When Al3SiO6F [R3m] is calculated with DFT-r2SCAN, the shear modulus is 72 GPa and the Young's modulus is 185 GPa. When InCuGeSe4 [I-4] is calculated with r²SCAN+rVV10, the shear modulus is 24 GPa and the Young's modulus is 60 GPa. When VCo2O4 [P4_1] is calculated with r²SCAN+U, the shear modulus is 62 GPa and the Young's modulus is 167 GPa. When TiNbBO [Cmcm] is calculated with DFT-PBE, the shear modulus is 133 GPa and the Young's modulus is 336 GPa.